melt-quenched amorphous InGaZnO₄ (quench rate 3 K/ps), O atom (bonded to 2 In and 2 Zn; 3.03 Å from the defect) at interstitial H (charge +1; as a hydroxyl; nearest metals Zn at 2.6 Å, Ga at 2.6 Å, Zn at 2.7 Å, In at 2.8 Å and In at 3.2 Å) / LAK on r2SCAN geometries (remark: such values missed their lab check; a learned potential made the glass; includes a lasting rearrangement of the glass) / quadrupole coupling C_Q of ¹⁷O 1.69 MHz